First-principles data

Crystal	Symmetry	Functional	Remark	ΔE relative to the Cm ordered structure (82% unlike pairs) [meV atom⁻¹]
triclinic YSO	P1	r²SCAN	doubtful: it includes the strain energy of another functional's geometry	-142.9